When β-Pb3P2O8 (biaxially strained by +3% in the (11-20) plane) is calculated with rev-vdW-DF2, the out-of-plane strain normal to (11-20) is -2.470 %.
When rhombohedral In2Sc4YN7 (R3m, No. 160) (biaxially strained by -1% in the (11-20) plane) is calculated with PBEsol, the out-of-plane strain normal to (11-20) is 0.573 %.